Computed values

With HSE06, as a correction to r2SCAN+rVV10, we obtain for the (100) facet of β-gallium oxyhydroxide an IP (HSE06) of 8.14 eV and an electron affinity χ calculated with HSE06 of 2.72 eV.
With hybrid DFT (HSE06), we obtain for NbTlTeO6 (space group Ima2, no. 46) a calculated min. direct gap of 4.41 eV and a calculated E_g (with SOC) of 4.14 eV.
With DFT (PBEsol), we obtain for B2 CdAu a magnetic moment of 0.00 μB per atom.
With r2SCAN+rVV10, we obtain for beta-tellurium trioxide a magnetic moment of 0.00 μB per atom.